Relaxed structures from a DFT study of Hf on Ag's site at the 1/2⟨110⟩ edge dislocation in Ag (Fm-3m)

They can include metastable forms and reference structures, such as a clean host or a free molecule. Learned potentials proposed many of the starting structures, and made any amorphous part.

The defect in the dipole's cell (Ag743Hf), relaxed in PBEsol with the first 502 atoms held:
744
Lattice="44.7243 0 0 0.0742 28.0606 2.4825 0 0 9.93" pbc="T T T"
Ag 17.828 1.309 0.727
Ag 14.84 1.382 0.706
Ag 21.371 8.113 0.733
Ag 26.768 0.944 0.816
Ag 29.738 0.881 0.825
Ag 32.713 0.858 0.827
Ag 35.686 0.871 0.828
Ag 38.652 0.923 0.821
Ag 41.619 1.02 0.801
Ag 23.794 1.052 0.793
Ag 20.813 1.187 0.76
Ag 2.205 8.219 0.763
Ag 18.615 8.267 0.823
Ag 4.942 8.344 0.886
Ag 15.89 8.344 0.969
Ag 7.666 8.354 1.034
Ag 10.408 8.318 1.119
Ag 13.159 8.323 1.093
Ag 7.291 3.689 1.427
Ag 10.323 3.689 1.405
Ag 13.361 3.683 1.412
Ag 16.388 3.652 1.448
Ag 22.384 3.413 1.539
Ag 1.283 3.509 1.516
Ag 19.396 3.549 1.497
Ag 4.277 3.631 1.471
Ag 28.517 10.221 1.529
Ag 31.339 10.193 1.513
Ag 34.165 10.188 1.512
Ag 36.99 10.206 1.524
Ag 39.812 10.262 1.542
Ag 28.304 3.215 1.581
Ag 31.247 3.175 1.585
Ag 34.188 3.17 1.587
Ag 37.128 3.201 1.586
Ag 25.353 3.294 1.567
Ag 40.073 3.27 1.574
Ag 43.03 3.377 1.551
Ag 25.702 10.288 1.553
Ag 22.903 10.407 1.585
Ag 42.62 10.367 1.566
Ag 20.121 10.562 1.635
Ag 39.712 17.345 1.584
Ag 25.831 17.373 1.585
Ag 17.342 10.686 1.708
Ag 23.053 17.515 1.652
Ag 20.268 17.665 1.696
Ag 17.464 17.769 1.726
Ag 14.562 10.723 1.789
Ag 8.808 5.973 2.09
Ag 11.844 5.965 2.076
Ag 14.892 5.957 2.115
Ag 32.773 19.72 2.148
Ag 17.975 5.896 2.209
Ag 5.738 5.956 2.161
Ag 30.025 19.703 2.204
Ag 35.52 19.691 2.205
Ag 41.464 5.625 2.344
Ag 23.972 5.651 2.331
Ag 44.409 5.737 2.311
Ag 21.005 5.773 2.288
Ag 2.676 5.865 2.253
Ag 32.761 12.556 2.338
Ag 27.299 19.698 2.344
Ag 38.246 19.675 2.345
Ag 29.819 5.511 2.363
Ag 32.726 5.492 2.366
Ag 35.631 5.503 2.367
Ag 38.542 5.545 2.361
Ag 26.904 5.562 2.354
Ag 27.154 12.611 2.386
Ag 29.958 12.569 2.353
Ag 35.565 12.558 2.35
Ag 38.371 12.588 2.378
Ag 24.356 12.707 2.422
Ag 41.173 12.672 2.41
Ag 21.567 12.853 2.458
Ag 18.78 12.996 2.5
Ag 24.57 19.807 2.48
Ag 40.269 26.726 2.541
Ag 25.29 26.754 2.535
Ag 22.306 26.885 2.501
Ag 19.326 27.015 2.471
Ag 16.354 27.112 2.452
Ag 15.985 13.076 2.55
Ag 21.801 19.961 2.551
Ag 18.983 20.08 2.573
Ag 31.277 26.631 2.572
Ag 34.289 26.625 2.573
Ag 37.287 26.649 2.564
Ag 28.276 26.666 2.561
Ag 19.32 1.252 3.226
Ag 13.339 1.399 3.183
Ag 16.335 1.353 3.197
Ag 31.307 7.837 3.17
Ag 34.17 7.833 3.171
Ag 25.595 7.933 3.179
Ag 28.447 7.867 3.174
Ag 37.033 7.854 3.174
Ag 39.893 7.911 3.177
Ag 22.768 8.042 3.195
Ag 42.737 8.008 3.181
Ag 0.821 8.142 3.21
Ag 28.582 14.949 3.192
Ag 31.373 14.935 3.154
Ag 34.161 14.929 3.153
Ag 36.953 14.933 3.188
Ag 25.787 15.014 3.243
Ag 39.749 14.986 3.238
Ag 28.253 0.907 3.305
Ag 31.225 0.865 3.309
Ag 34.2 0.86 3.31
Ag 37.169 0.891 3.308
Ag 25.282 0.993 3.289
Ag 40.134 0.966 3.295
Ag 22.304 1.118 3.26
Ag 43.105 1.082 3.269
Ag 19.987 8.192 3.252
Ag 3.578 8.291 3.299
Ag 22.998 15.146 3.287
Ag 20.211 15.298 3.324
Ag 17.251 8.322 3.375
Ag 6.304 8.363 3.445
Ag 17.415 15.407 3.36
Ag 20.63 22.358 3.43
Ag 17.692 22.455 3.404
Ag 14.527 8.338 3.522
Ag 23.609 22.231 3.481
Ag 9.034 8.334 3.572
Ag 11.785 8.315 3.603
Ag 26.657 22.117 3.568
Ag 38.895 22.092 3.571
Ag 29.737 22.073 3.653
Ag 32.779 22.068 3.678
Ag 35.819 22.06 3.653
Ag 5.781 3.67 3.93
Ag 8.806 3.692 3.894
Ag 11.843 3.686 3.887
Ag 14.876 3.675 3.91
Ag 32.771 17.316 3.92
Ag 35.542 17.3 3.949
Ag 23.871 3.349 4.037
Ag 41.549 3.32 4.047
Ag 44.516 3.442 4.017
Ag 20.892 3.481 4.002
Ag 2.778 3.575 3.977
Ag 17.894 3.609 3.955
Ag 27.108 10.249 4.022
Ag 29.928 10.204 4.002
Ag 32.752 10.188 3.993
Ag 35.578 10.193 3.999
Ag 38.402 10.228 4.015
Ag 24.3 10.341 4.05
Ag 41.218 10.309 4.035
Ag 27.222 17.332 4.026
Ag 30.001 17.311 3.951
Ag 38.321 17.31 4.025
Ag 26.83 3.249 4.058
Ag 29.776 3.19 4.066
Ag 32.718 3.168 4.068
Ag 35.658 3.181 4.069
Ag 38.599 3.23 4.064
Ag 44.016 10.436 4.065
Ag 21.511 10.482 4.09
Ag 24.442 17.438 4.104
Ag 18.733 10.634 4.151
Ag 15.952 10.715 4.233
Ag 21.663 17.594 4.159
Ag 18.868 17.723 4.195
Ag 22.225 24.591 4.223
Ag 19.252 24.716 4.192
Ag 13.175 10.72 4.3
Ag 31.262 24.349 4.346
Ag 34.299 24.343 4.347
Ag 28.23 24.369 4.316
Ag 37.328 24.352 4.319
Ag 25.218 24.456 4.268
Ag 16.433 5.937 4.64
Ag 7.278 5.972 4.6
Ag 10.327 5.968 4.559
Ag 13.363 5.963 4.571
Ag 31.397 19.716 4.645
Ag 34.149 19.71 4.645
Ag 19.499 5.839 4.736
Ag 4.199 5.92 4.693
Ag 28.363 5.532 4.842
Ag 31.273 5.498 4.847
Ag 34.178 5.494 4.849
Ag 37.086 5.52 4.848
Ag 25.441 5.602 4.827
Ag 40.001 5.581 4.837
Ag 22.495 5.708 4.795
Ag 42.932 5.678 4.812
Ag 1.173 5.801 4.769
Ag 31.359 12.56 4.825
Ag 34.163 12.555 4.823
Ag 36.968 12.568 4.845
Ag 28.661 19.69 4.751
Ag 36.885 19.673 4.752
Ag 28.556 12.584 4.85
Ag 39.773 12.623 4.877
Ag 25.754 12.651 4.886
Ag 22.96 12.776 4.922
Ag 25.937 19.738 4.901
Ag 17.839 27.069 4.942
Ag 20.174 12.93 4.96
Ag 17.383 13.045 5.007
Ag 23.192 19.886 5.006
Ag 20.397 20.026 5.048
Ag 26.782 26.703 5.033
Ag 38.779 26.68 5.037
Ag 23.798 26.817 5.001
Ag 20.815 26.952 4.968
Ag 29.774 26.643 5.051
Ag 32.783 26.625 5.056
Ag 35.791 26.632 5.053
Ag 32.767 14.932 5.63
Ag 35.556 14.927 5.65
Ag 20.813 1.187 5.725
Ag 17.828 1.309 5.692
Ag 14.84 1.382 5.671
Ag 29.877 7.848 5.654
Ag 32.739 7.832 5.652
Ag 35.602 7.84 5.655
Ag 27.019 7.895 5.659
Ag 38.464 7.878 5.658
Ag 24.177 7.982 5.667
Ag 41.318 7.954 5.66
Ag 21.371 8.113 5.698
Ag 44.147 8.07 5.673
Ag 2.206 8.219 5.728
Ag 29.979 14.938 5.652
Ag 38.352 14.95 5.695
Ag 27.184 14.973 5.7
Ag 24.391 15.073 5.749
Ag 26.768 0.944 5.781
Ag 29.738 0.881 5.79
Ag 32.713 0.858 5.792
Ag 35.686 0.87 5.793
Ag 38.651 0.923 5.786
Ag 41.619 1.02 5.766
Ag 23.794 1.052 5.758
Ag 18.615 8.267 5.788
Ag 21.605 15.224 5.789
Ag 18.814 15.36 5.824
Ag 4.942 8.344 5.851
Ag 15.89 8.344 5.934
Ag 22.113 22.297 5.934
Ag 19.157 22.411 5.897
Ag 7.666 8.354 5.999
Ag 25.123 22.168 6.002
Ag 10.408 8.318 6.084
Ag 13.159 8.323 6.058
Ag 28.201 22.086 6.099
Ag 37.353 22.067 6.1
Ag 31.261 22.07 6.155
Ag 34.295 22.064 6.155
Ag 4.277 3.631 6.436
Ag 7.291 3.689 6.392
Ag 10.324 3.689 6.37
Ag 13.361 3.683 6.378
Ag 16.388 3.652 6.413
Ag 31.386 17.315 6.411
Ag 34.156 17.31 6.41
Ag 28.304 3.215 6.546
Ag 25.353 3.294 6.532
Ag 40.073 3.27 6.54
Ag 22.384 3.413 6.504
Ag 43.03 3.377 6.516
Ag 1.283 3.509 6.481
Ag 19.396 3.549 6.462
Ag 28.517 10.221 6.494
Ag 31.34 10.193 6.478
Ag 34.165 10.188 6.477
Ag 36.99 10.206 6.489
Ag 25.702 10.289 6.518
Ag 39.812 10.262 6.507
Ag 42.62 10.367 6.531
Ag 28.612 17.314 6.467
Ag 36.931 17.296 6.466
Ag 39.712 17.345 6.549
Ag 25.831 17.373 6.55
Ag 31.247 3.175 6.55
Ag 34.188 3.17 6.552
Ag 37.128 3.201 6.55
Ag 22.903 10.407 6.55
Ag 20.121 10.562 6.6
Ag 23.053 17.515 6.617
Ag 17.343 10.687 6.673
Ag 20.268 17.665 6.661
Ag 17.464 17.769 6.691
Ag 23.719 24.522 6.727
Ag 20.736 24.657 6.689
Ag 17.773 24.765 6.664
Ag 14.563 10.723 6.754
Ag 32.781 24.347 6.833
Ag 35.816 24.342 6.819
Ag 26.722 24.403 6.775
Ag 29.744 24.354 6.817
Ag 38.835 24.379 6.779
Ag 11.843 5.965 7.041
Ag 5.738 5.956 7.126
Ag 8.807 5.973 7.055
Ag 14.893 5.957 7.08
Ag 32.773 19.72 7.113
Ag 2.676 5.865 7.218
Ag 17.974 5.896 7.174
Ag 30.026 19.703 7.169
Ag 35.52 19.691 7.17
Ag 29.819 5.511 7.328
Ag 32.726 5.492 7.331
Ag 35.631 5.503 7.332
Ag 38.542 5.546 7.326
Ag 26.904 5.562 7.319
Ag 41.464 5.625 7.309
Ag 23.972 5.651 7.296
Ag 44.409 5.737 7.276
Ag 21.005 5.773 7.252
Ag 29.958 12.569 7.318
Ag 32.761 12.556 7.303
Ag 35.565 12.558 7.314
Ag 38.371 12.589 7.343
Ag 27.299 19.698 7.309
Ag 38.246 19.675 7.31
Ag 27.154 12.611 7.351
Ag 24.356 12.707 7.386
Ag 41.173 12.673 7.375
Ag 21.567 12.853 7.423
Ag 24.57 19.807 7.445
Ag 19.326 27.015 7.436
Ag 16.354 27.112 7.416
Ag 18.78 12.996 7.465
Ag 15.985 13.076 7.515
Ag 21.801 19.961 7.516
Ag 18.983 20.08 7.538
Ag 31.277 26.631 7.537
Ag 34.289 26.625 7.538
Ag 37.287 26.649 7.529
Ag 28.276 26.666 7.526
Ag 40.269 26.726 7.506
Ag 25.29 26.754 7.5
Ag 22.306 26.885 7.466
Ag 13.339 1.398 8.148
Ag 31.307 7.837 8.135
Ag 34.17 7.833 8.136
Ag 25.595 7.933 8.144
Ag 28.447 7.867 8.139
Ag 37.033 7.854 8.139
Ag 39.893 7.911 8.141
Ag 42.737 8.008 8.146
Ag 31.374 14.934 8.119
Ag 34.161 14.929 8.118
Ag 22.304 1.118 8.225
Ag 43.105 1.082 8.234
Ag 19.32 1.252 8.191
Ag 16.335 1.353 8.162
Ag 22.768 8.043 8.16
Ag 0.821 8.142 8.175
Ag 19.987 8.192 8.217
Ag 28.582 14.949 8.157
Ag 36.954 14.932 8.153
Ag 25.787 15.014 8.208
Ag 39.749 14.986 8.203
Ag 28.253 0.907 8.27
Ag 31.225 0.865 8.274
Ag 34.2 0.86 8.275
Ag 37.169 0.891 8.273
Ag 25.282 0.993 8.254
Ag 40.134 0.966 8.26
Ag 3.578 8.291 8.264
Ag 17.251 8.322 8.34
Ag 22.998 15.146 8.252
Ag 20.211 15.298 8.289
Ag 17.414 15.407 8.325
Ag 6.304 8.363 8.41
Ag 23.609 22.231 8.445
Ag 20.63 22.358 8.395
Ag 17.692 22.455 8.369
Ag 9.034 8.333 8.537
Ag 14.527 8.338 8.487
Ag 26.657 22.117 8.533
Ag 38.895 22.092 8.536
Ag 11.785 8.315 8.568
Ag 29.736 22.073 8.618
Ag 32.778 22.068 8.644
Ag 35.819 22.06 8.618
Ag 2.778 3.575 8.942
Ag 17.894 3.609 8.92
Ag 5.782 3.67 8.895
Ag 8.805 3.692 8.86
Ag 11.843 3.686 8.852
Ag 14.877 3.675 8.874
Ag 30 17.311 8.915
Ag 32.771 17.316 8.884
Ag 35.542 17.3 8.913
Ag 26.83 3.249 9.023
Ag 29.776 3.19 9.031
Ag 32.718 3.168 9.033
Ag 35.658 3.181 9.034
Ag 38.599 3.23 9.029
Ag 23.871 3.349 9.002
Ag 41.55 3.319 9.012
Ag 44.516 3.442 8.982
Ag 20.893 3.481 8.967
Ag 27.108 10.249 8.987
Ag 29.928 10.204 8.967
Ag 32.752 10.188 8.958
Ag 35.578 10.193 8.964
Ag 38.402 10.228 8.98
Ag 24.3 10.341 9.015
Ag 41.218 10.309 9
Ag 44.016 10.436 9.03
Ag 27.222 17.332 8.99
Ag 38.321 17.309 8.989
Ag 21.51 10.483 9.055
Ag 18.732 10.634 9.116
Ag 24.442 17.438 9.068
Ag 21.663 17.594 9.123
Ag 15.952 10.715 9.198
Ag 18.868 17.723 9.159
Ag 25.218 24.456 9.233
Ag 22.225 24.591 9.188
Ag 19.252 24.716 9.157
Ag 13.175 10.721 9.265
Ag 31.262 24.349 9.311
Ag 34.3 24.343 9.312
Ag 28.231 24.369 9.281
Ag 37.328 24.352 9.284
Ag 10.328 5.968 9.524
Ag 13.363 5.963 9.535
Ag 16.434 5.937 9.606
Ag 7.278 5.973 9.566
Ag 31.397 19.716 9.609
Ag 34.149 19.71 9.609
Ag 1.173 5.801 9.734
Ag 19.5 5.839 9.701
Ag 4.199 5.92 9.658
Ag 28.661 19.69 9.715
Ag 36.885 19.673 9.716
Ag 28.363 5.532 9.807
Ag 31.273 5.498 9.812
Ag 34.178 5.494 9.814
Ag 37.086 5.52 9.813
Ag 25.441 5.602 9.792
Ag 40.001 5.581 9.802
Ag 22.495 5.708 9.76
Ag 42.932 5.678 9.777
Ag 28.556 12.584 9.816
Ag 31.36 12.56 9.79
Ag 34.163 12.555 9.788
Ag 36.968 12.568 9.81
Ag 39.773 12.623 9.842
Ag 25.754 12.651 9.851
Ag 22.961 12.776 9.887
Ag 20.174 12.93 9.925
Ag 25.937 19.739 9.865
Ag 20.815 26.952 9.932
Ag 17.839 27.069 9.906
Ag 17.383 13.045 9.972
Ag 23.192 19.886 9.97
Ag 20.397 20.026 10.012
Ag 29.774 26.643 10.015
Ag 32.783 26.625 10.02
Ag 35.791 26.632 10.017
Ag 26.782 26.703 9.997
Ag 38.779 26.68 10.001
Ag 23.798 26.817 9.965
Ag 29.877 7.848 10.619
Ag 32.739 7.832 10.617
Ag 35.602 7.84 10.62
Ag 27.019 7.895 10.624
Ag 38.464 7.878 10.623
Ag 24.177 7.982 10.632
Ag 41.318 7.954 10.625
Ag 44.147 8.07 10.638
Ag 29.979 14.938 10.616
Ag 32.767 14.932 10.595
Ag 35.557 14.928 10.613
Ag 38.352 14.95 10.66
Ag 27.184 14.973 10.664
Ag 24.391 15.073 10.713
Ag 21.605 15.224 10.753
Ag 18.814 15.36 10.788
Ag 22.113 22.297 10.898
Ag 19.158 22.411 10.861
Ag 25.123 22.168 10.966
Ag 28.2 22.085 11.064
Ag 31.261 22.07 11.119
Ag 34.295 22.064 11.119
Ag 37.354 22.067 11.065
Ag 28.612 17.314 11.432
Ag 31.387 17.315 11.375
Ag 34.156 17.31 11.374
Ag 36.93 17.296 11.43
Ag 17.773 24.765 11.628
Ag 26.722 24.403 11.739
Ag 38.835 24.379 11.743
Ag 23.719 24.522 11.691
Ag 20.736 24.657 11.653
Ag 32.781 24.346 11.797
Ag 35.816 24.342 11.783
Ag 29.744 24.354 11.781
Ag 2.852 1.279 0.738
Ag 5.831 1.375 0.709
Ag 8.821 1.408 0.698
Ag 11.837 1.411 0.701
Ag 44.591 1.152 0.773
Ag 0.684 10.512 1.605
Ag 3.463 10.66 1.668
Ag 42.487 17.479 1.653
Ag 0.549 17.631 1.697
Ag 3.351 17.746 1.724
Ag 14.649 17.822 1.748
Ag 6.243 10.732 1.75
Ag 9.02 10.73 1.817
Ag 11.791 10.717 1.832
Ag 6.172 17.805 1.75
Ag 9 17.841 1.758
Ag 11.824 17.843 1.76
Ag 43.965 12.809 2.443
Ag 7.436 27.154 2.443
Ag 10.416 27.187 2.446
Ag 13.384 27.163 2.446
Ag 2.026 12.958 2.482
Ag 4.818 13.066 2.53
Ag 40.976 19.775 2.482
Ag 43.249 26.848 2.509
Ag 1.495 26.99 2.48
Ag 4.473 27.089 2.453
Ag 7.613 13.104 2.579
Ag 10.404 13.102 2.605
Ag 13.191 13.099 2.594
Ag 43.742 19.927 2.56
Ag 1.829 20.054 2.569
Ag 4.681 20.141 2.592
Ag 7.556 20.189 2.594
Ag 10.423 20.204 2.577
Ag 13.279 20.193 2.587
Ag 16.136 20.155 2.579
Ag 1.36 1.218 3.238
Ag 4.341 1.331 3.208
Ag 7.324 1.395 3.188
Ag 10.328 1.412 3.18
Ag 42.539 15.107 3.28
Ag 0.603 15.262 3.317
Ag 3.396 15.384 3.352
Ag 6.198 15.443 3.396
Ag 9.003 15.476 3.41
Ag 11.806 15.478 3.414
Ag 14.612 15.458 3.393
Ag 0.189 22.326 3.436
Ag 3.128 22.433 3.407
Ag 6.053 22.505 3.389
Ag 8.968 22.54 3.391
Ag 11.873 22.542 3.391
Ag 14.777 22.515 3.392
Ag 41.939 22.198 3.485
Ag 2.073 10.589 4.116
Ag 41.1 17.404 4.104
Ag 4.852 10.707 4.189
Ag 43.878 17.556 4.159
Ag 1.947 17.695 4.195
Ag 4.76 17.787 4.219
Ag 7.585 17.834 4.237
Ag 10.411 17.846 4.243
Ag 13.237 17.835 4.237
Ag 16.057 17.8 4.221
Ag 43.326 24.556 4.232
Ag 1.573 24.685 4.196
Ag 4.529 24.784 4.173
Ag 7.474 24.845 4.165
Ag 16.299 24.805 4.175
Ag 10.415 24.867 4.167
Ag 13.355 24.854 4.172
Ag 7.633 10.736 4.27
Ag 10.406 10.719 4.315
Ag 40.337 24.427 4.272
Ag 42.57 12.735 4.908
Ag 0.633 12.888 4.943
Ag 39.609 19.711 4.902
Ag 2.988 27.043 4.946
Ag 5.954 27.135 4.923
Ag 14.87 27.143 4.93
Ag 8.923 27.173 4.925
Ag 11.896 27.173 4.928
Ag 3.421 13.019 4.987
Ag 6.216 13.084 5.042
Ag 42.352 19.851 5.011
Ag 41.758 26.785 5.008
Ag 44.739 26.915 4.976
Ag 9.01 13.103 5.079
Ag 11.798 13.103 5.086
Ag 14.588 13.09 5.057
Ag 0.422 19.993 5.052
Ag 3.243 20.1 5.061
Ag 17.561 20.122 5.059
Ag 6.118 20.167 5.063
Ag 9 20.198 5.066
Ag 11.847 20.2 5.067
Ag 14.708 20.178 5.064
Ag 44.594 1.149 5.736
Ag 2.852 1.277 5.704
Ag 5.831 1.371 5.676
Ag 8.822 1.406 5.664
Ag 11.835 1.407 5.663
Ag 41.146 15.038 5.743
Ag 43.931 15.182 5.781
Ag 1.996 15.328 5.818
Ag 4.795 15.426 5.851
Ag 16.014 15.438 5.86
Ag 7.602 15.47 5.882
Ag 10.407 15.477 5.898
Ag 13.211 15.469 5.887
Ag 43.435 22.263 5.94
Ag 1.667 22.381 5.9
Ag 4.594 22.471 5.875
Ag 7.509 22.523 5.868
Ag 10.417 22.542 5.871
Ag 13.323 22.532 5.874
Ag 16.233 22.489 5.878
Ag 40.426 22.137 6.005
Ag 0.683 10.51 6.568
Ag 3.463 10.657 6.633
Ag 42.488 17.478 6.617
Ag 6.002 24.829 6.638
Ag 8.942 24.861 6.648
Ag 6.243 10.728 6.717
Ag 0.545 17.628 6.661
Ag 3.348 17.744 6.686
Ag 6.171 17.811 6.709
Ag 9.001 17.84 6.72
Ag 11.828 17.841 6.724
Ag 14.649 17.821 6.713
Ag 41.834 24.489 6.733
Ag 0.094 24.621 6.694
Ag 3.055 24.74 6.665
Ag 14.826 24.834 6.654
Ag 11.881 24.862 6.652
Ag 9.02 10.727 6.782
Ag 11.792 10.714 6.796
Ag 43.964 12.809 7.407
Ag 2.022 12.951 7.445
Ag 40.975 19.775 7.448
Ag 1.503 26.982 7.443
Ag 4.473 27.088 7.417
Ag 7.437 27.153 7.407
Ag 10.408 27.177 7.408
Ag 13.383 27.162 7.41
Ag 4.818 13.065 7.493
Ag 7.614 13.103 7.542
Ag 43.742 19.925 7.517
Ag 1.829 20.05 7.548
Ag 4.682 20.137 7.532
Ag 7.556 20.184 7.533
Ag 13.278 20.191 7.545
Ag 16.135 20.154 7.545
Ag 43.25 26.848 7.473
Ag 10.408 13.093 7.569
Ag 13.193 13.099 7.559
Ag 10.423 20.199 7.557
Ag 10.326 1.41 8.144
Ag 1.361 1.215 8.201
Ag 4.34 1.331 8.172
Ag 7.325 1.395 8.152
Ag 42.54 15.108 8.246
Ag 0.6 15.258 8.283
Ag 3.388 15.37 8.312
Ag 6.199 15.447 8.351
Ag 9.011 15.462 8.371
Ag 11.809 15.474 8.379
Ag 14.611 15.459 8.359
Ag 41.94 22.198 8.448
Ag 0.195 22.325 8.399
Ag 3.13 22.433 8.369
Ag 6.053 22.51 8.35
Ag 8.964 22.538 8.352
Ag 11.868 22.54 8.354
Ag 14.778 22.514 8.357
Ag 2.074 10.589 9.082
Ag 41.102 17.404 9.068
Ag 43.879 17.557 9.127
Ag 4.53 24.786 9.137
Ag 7.473 24.846 9.13
Ag 16.299 24.805 9.14
Ag 10.413 24.867 9.133
Ag 13.355 24.854 9.133
Ag 4.852 10.707 9.155
Ag 7.633 10.736 9.236
Ag 1.945 17.692 9.156
Ag 4.753 17.775 9.175
Ag 7.591 17.823 9.194
Ag 10.414 17.842 9.205
Ag 13.237 17.835 9.204
Ag 16.056 17.8 9.185
Ag 40.336 24.427 9.238
Ag 43.326 24.556 9.193
Ag 1.575 24.685 9.162
Ag 10.405 10.72 9.281
Ag 42.57 12.735 9.874
Ag 0.632 12.885 9.909
Ag 39.603 19.71 9.867
Ag 44.738 26.917 9.939
Ag 2.99 27.039 9.912
Ag 5.955 27.131 9.892
Ag 14.87 27.143 9.894
Ag 8.921 27.169 9.89
Ag 11.897 27.174 9.891
Ag 3.421 13.021 9.952
Ag 6.216 13.089 10.003
Ag 9.009 13.105 10.043
Ag 14.589 13.091 10.022
Ag 42.343 19.851 9.975
Ag 0.4 19.995 10.018
Ag 3.244 20.101 10.025
Ag 17.567 20.122 10.024
Hf 6.119 20.166 10.028
Ag 8.997 20.198 10.03
Ag 11.869 20.2 10.032
Ag 14.716 20.177 10.029
Ag 41.758 26.784 9.972
Ag 11.799 13.099 10.052
Ag 41.146 15.038 10.707
Ag 43.932 15.183 10.749
Ag 1.997 15.328 10.781
Ag 4.796 15.424 10.817
Ag 16.014 15.438 10.824
Ag 7.601 15.467 10.848
Ag 4.586 22.48 10.848
Ag 7.518 22.537 10.843
Ag 10.42 22.545 10.839
Ag 13.323 22.532 10.836
Ag 16.232 22.489 10.844
Ag 10.407 15.477 10.862
Ag 13.211 15.469 10.856
Ag 43.435 22.262 10.902
Ag 1.662 22.385 10.868
Ag 40.428 22.137 10.969
Ag 3.043 24.752 11.636
Ag 6.001 24.825 11.614
Ag 14.825 24.834 11.619
Ag 8.954 24.876 11.619
Ag 11.885 24.866 11.616
Ag 41.835 24.488 11.697
Ag 0.089 24.624 11.659
